- c-boron nitride, S_N–O_N pair, charge +1, spin 1/2, about Cs symmetry, nucleus: B with 4 N at 1.55 to 1.58 Å, 2.3 Å from the atom with the most spin, mean of 2 alike: r2SCAN on HSE06 geometries (remark: this charge is never the stable one; in a test radical the isotropic part was over 25% off the all-electron value) ¹¹B Fermi contact term A_iso 14.2 MHz, axial part b of the boron-11 hyperfine tensor (where A∥ = a + 2b) -0.90 MHz
- wurtzite aluminium nitride (P63mc), Li_Al–B_Al pair, charge 0, spin 1, about C1 symmetry, nucleus: B with 4 N at 1.61 to 1.66 Å, part of the defect, 1.61 Å from the atom with the most spin: r2SCAN on HSE06 geometries (remark: in a test radical the isotropic part was over 25% off the all-electron value) ¹¹B Fermi contact term A_iso -12.8 MHz, axial part b of the boron-11 hyperfine tensor (where A∥ = a + 2b) 1.06 MHz
- hafnium(IV) silicate (I41/amd), P_Si–B_Si pair, charge +1, spin 1/2, about Cs symmetry, nucleus: B with 4 O at 1.45 to 1.62 Å, part of the defect, 1.62 Å from the atom with the most spin: PBEsol on HSE06 geometries ¹¹B Fermi contact term A_iso -13.1 MHz, axial part b of the boron-11 hyperfine tensor (where A∥ = a + 2b) 1.53 MHz, e²qQ/h for ¹¹B 1.22 MHz, net unpaired spin inside the atomic Voronoi polyhedron -0.013 electrons
- periclase (magnesium monoxide), Vac_Mg–B_Mg pair, charge 0, spin 1/2, about Cs symmetry, nucleus: B with 3 O at 1.39 to 1.45 Å and 2 Mg at 2.40 Å, part of the defect, 3.34 Å from the atom with the most spin: PBEsol on HSE06 geometries (remark: HSE06, which gave the structure, may spread the hole too far) ¹¹B Fermi contact term A_iso -0.71 MHz, axial part b of the boron-11 hyperfine tensor (where A∥ = a + 2b) 0.33 MHz, e²qQ/h for ¹¹B 3.12 MHz, net unpaired spin inside the atomic Voronoi polyhedron 0.000 electrons
- Si2N2O (Cmc21), B on Si's site next to F on O's site, charge -1, spin 1/2, about C1 symmetry, nucleus: B with 3 N at 1.47 to 1.49 Å, part of the defect, 3.5 Å from the atom with the most spin: HSE06 (remark: this charge is never the stable one; in a test radical the isotropic part was over 25% off the all-electron value) ¹¹B Fermi contact term A_iso -0.56 MHz, axial part b of the boron-11 hyperfine tensor (where A∥ = a + 2b) 0.96 MHz
- cubic gallium monoarsenide, Vac_Ga–B_Ga pair, charge -1, spin 1, about Cs symmetry, nucleus: B with 4 As at 2.12 to 2.16 Å, part of the defect, 2.12 Å from the atom with the most spin: r2SCAN on HSE06 geometries (remark: in a test radical the isotropic part was over 25% off the all-electron value) ¹¹B Fermi contact term A_iso -2.70 MHz, axial part b of the boron-11 hyperfine tensor (where A∥ = a + 2b) 0.57 MHz
- 4H-carborundum, F_i–B_Si pair, 4H polytype, charge -1, spin 1/2, on the quasi-cubic site of Si, about C1 symmetry, nucleus: B with 1 F at 1.39 Å and 3 C at 1.71 to 1.72 Å, part of the defect, 3.22 Å from the atom with the most spin: PBEsol on HSE06 geometries (remark: this charge is never the stable one) ¹¹B Fermi contact term A_iso 1.81 MHz, axial part b of the boron-11 hyperfine tensor (where A∥ = a + 2b) 2.62 MHz, e²qQ/h for ¹¹B 1.31 MHz, net unpaired spin inside the atomic Voronoi polyhedron 0.015 electrons